At the HSE06+D3(BJ) level, As2S3 (Pnma) shows a lowest optical phonon frequency at Γ (imaginary shown as negative) of -25.03 1/cm.

At the GGA-PBEsol level, LaPdMnGe2 (I-4m2) (at 10 GPa) shows a lowest optical phonon frequency at Γ (imaginary shown as negative) of 90.42 1/cm.